| Crystal | Symmetry | System | Method | Result | experiment |
|---|---|---|---|---|---|
| zeta-Nb₂O₅ | - | Pt_Nb center, 1/8 substitution | DD-RSH-CAM | calculated largest gap near EF 3.821 eV; calculated electronic gap between occupied and empty levels 3.821 eV; M_tot per cell 1 μB; maximum local spin moment 0.814 μB | undoped Nb2O5 (amorphous): band gap = 3.4 eV |
| Ga8P3As5 | R3m | - | r2SCAN meta-GGA | calculated largest gap near EF 1.323 eV; calculated electronic gap between occupied and empty levels 1.323 eV | - |